BaWN3 (P2) was studied in HSE06, where its calculated energy band gap equals 1.74 eV.